crystal	functional	interfacial separation [Å]
Pt3Sn(111) on LiTaO3(10−10) (lithium niobate structure)	r2SCAN+rVV10	2.04